Simulation summary

Compound  Space group  Functional  Result
lanthanum nickel phosphide (LaNi₅P₃)  Cmcm, #63  DFT (r2SCAN)  Ni–P nearest-neighbor distance 2.16 Å; La–P nearest-neighbor distance 3.08 Å
MgRh2Ge  Fm-3m  DFT (r2SCAN)  Mg–Rh nearest-neighbor distance 2.62 Å; Rh–Ge nearest-neighbor distance 2.62 Å
LaYAgIn  F-43m  DFT (r2SCAN)  La–Ag nearest-neighbor distance 3.30 Å; La–In nearest-neighbor distance 3.30 Å; Y–Ag nearest-neighbor distance 3.30 Å
Mg-Ir-Au compound Mg₇Ir₂Au₂  P1̄, #2  DFT (r2SCAN)  minimum Ir–Ir interatomic distance 2.50 Å; Mg–Ir nearest-neighbor distance 2.60 Å; Mg–Au nearest-neighbor distance 2.71 Å
Mg-Rh-Sn compound Mg₂Rh₃Sn₂  R3̄m, #166  DFT (r2SCAN)  Rh–Sn nearest-neighbor distance 2.62 Å; Mg–Rh nearest-neighbor distance 2.75 Å
strontium zirconium fluoride (Sr₅Zr₃F₂₂)  P2₁2₁2, #18  DFT (r2SCAN)  Zr–F nearest-neighbor distance 2.07 Å; Sr–F nearest-neighbor distance 2.35 Å
La-Cu-Al compound La₂Cu₂Al  C2/c, #15  DFT (r2SCAN)  minimum Cu–Cu interatomic distance 2.59 Å; Cu–Al nearest-neighbor distance 2.67 Å; La–Cu nearest-neighbor distance 3.01 Å
calcium silver bismuth chloride (CaAgBiCl₆)  P3̄1c, #163  r2SCAN+rVV10  Bi–Cl nearest-neighbor distance 2.72 Å; Ca–Cl nearest-neighbor distance 2.73 Å; Ag–Cl nearest-neighbor distance 2.75 Å
rubidium chromium rhenium oxide (RbCrReO₆)  C2, #5  r2SCAN+U  Re–O nearest-neighbor distance 1.82 Å; Cr–O nearest-neighbor distance 1.85 Å; Rb–O nearest-neighbor distance 2.88 Å
silver metavanadate  P2₁/m, #11  DFT (r2SCAN)  V–O nearest-neighbor distance 1.62 Å; Ag–O nearest-neighbor distance 2.16 Å
strontium niobium oxide (Sr₁₄Nb₆O₂₉)  P1, #1  DFT (r2SCAN)  Nb–O nearest-neighbor distance 1.81 Å; Sr–O nearest-neighbor distance 2.31 Å
barium vanadium nickel phosphide (BaVNiP₂)  I4̄m2, #119  DFT (r2SCAN)  Ni–P nearest-neighbor distance 2.31 Å; V–P nearest-neighbor distance 2.31 Å; Ba–P nearest-neighbor distance 3.38 Å
lanthanum osmium oxide (La₆OsO₁₂)  R3̄, #148  DFT (r2SCAN)  Os–O nearest-neighbor distance 1.95 Å; La–O nearest-neighbor distance 2.33 Å
rubidium thallium silver chloride (RbTlAg₂Cl₄)  I222, #23  r2SCAN+rVV10  Ag–Cl nearest-neighbor distance 2.40 Å; Tl–Cl nearest-neighbor distance 3.20 Å; Rb–Cl nearest-neighbor distance 3.24 Å
lead europium fluoride (PbEuF₇)  P2₁, #4  DFT (r2SCAN)  Pb–F nearest-neighbor distance 2.06 Å; Eu–F nearest-neighbor distance 2.22 Å
rubidium chromium plutonium selenide (Rb₃CrPu₂Se₆)  C2/m, #12  r2SCAN+rVV10  Cr–Se nearest-neighbor distance 2.65 Å; Pu–Se nearest-neighbor distance 2.91 Å; Rb–Se nearest-neighbor distance 3.35 Å